DFT results

## Ge4 Pd4 S3 Se1 (P1)
PET-OMat-S (machine-learned potential) results
formation energy per atom: -0.43 eV per atom

## Al1 N1 Si1 Ti1(10-10) slab (P63mc), 4.9 Å thick film
HSE06 hybrid DFT results
remark: doubtful: the gap is so narrow that the bands may be crossed or inverted
theoretical E_gap: 0.12 eV

## Mg1 Ni6 P4 (P-6m2)
r2SCAN meta-GGA results
theoretical E_gap: 0.00 eV

## Fe2 Mn1 Ni5 Pd4 (P4/mmm), Pt atom occupying a Ni lattice site (Pt_Ni) (next to 4 Mn and 8 Ni), dopant: Pt, 10%
DFT (PBEsol) results
density of states N(E) averaged over approximately E_F ± 0.4 eV: 0.873 states/eV per atom
spin polarization ratio near the Fermi energy: -34.04 %
total magnetic moment per cell: 27.58 μB
highest spin moment of any atom: 3.364 μB

## Si3 Zr5 (P-31m)
MS-B86bl results
density of states N(E) averaged over approximately E_F ± 0.4 eV: 0.496 states/eV per atom

## Fe3 Pt4 Ti2(001) slab (C2/m), 7.7 Å thick film
PBEsol+SOC results
surface energy per unit area: 2.59 J m⁻²

## Ti3Te2 (I4/mmm), sheet, 2 layers
rVV10 results
density of states N(E) averaged over approximately E_F ± 0.2 eV: 0.997 states/eV per atom

## Fe3 Ni1(0001) slab (R-3m), 4.0 Å thick film
r2SCAN meta-GGA results
surface energy per unit area: 2.64 J m⁻²